Simulation summary

Compound, Case, Theory, Remark, "In 3d chemical shift in binding energy, referenced to the average of all In sites in the defect-free film [eV]"
a-In-Ga-O (cation ratio In:Ga = 2:1), "In atom (neighbours O at 2.07, 2.11, 2.15, 2.15 and 2.16 Å; nearest metal Ga at 3.03 Å; 2.21 Å from the defect) at an O vacancy (charge +2; the missing O was bonded to 4 In; nearest metals In at 2.2 Å, In at 2.4 Å, In at 2.6 Å, In at 2.7 Å and In at 3.5 Å)", LAK ΔSCF on r²SCAN geometries, "not checked against measurements; a learned potential made the glass; without the cell's charged background, about 0.2 eV higher per unit of positive charge", 0.15